First-principles data

the gas-phase DEA reaction MoH(CO)2 + e⁻ → Mo(CO)2⁻ + H was studied in B2GP-PLYP-D3(BJ)//ωB97X-D3(BJ) (remark: not checked against measurements), where its thermodynamic threshold (T = 0 K) equals 1.38 eV. the gas-phase dissociative ionization e⁻ + GaMe2(NMe2) → GaMe2 + NMe2⁺ + 2 e⁻ was studied in PBE0-D3(BJ)//ωB97X-D3(BJ) (remark: not checked against measurements; a ground state's spin is unsure; the ion is taken intact, though it has a lower isomer), where its thermodynamic threshold (T = 0 K) equals 11.95 eV. Within ωB97M-V//ωB97X-D3(BJ), the gas-phase dissociative electron attachment e⁻ + GeH2(vinyl) → GeH(vinyl) + H⁻ (remark: not checked against measurements) is found to have a thermodynamic threshold (T = 0 K) of 1.48 eV. Within r2SCAN-D4//ωB97X-D3(BJ), the gas-phase dissociative electron attachment e⁻ + Si(NEt2)(OMe)3 → Si(NEt2)(OMe)2⁻ + OCH3 (remark: not checked against measurements) is found to have a thermodynamic threshold (T = 0 K) of 3.74 eV.